Computed values

At the LAK on r²SCAN geometries level, an O atom (bonded to 1 In, 1 Ga and 2 Zn at 1.89 to 2.41 Å) in low-density a-InGaZnO4 (ρ = 4.75 g/cm³) (non-defective cell, melt-quench realization 6) (remark: such values missed their lab check; a learned potential made the glass) shows a C_Q (e²qQ/h) of ¹⁷O of -2.75 MHz.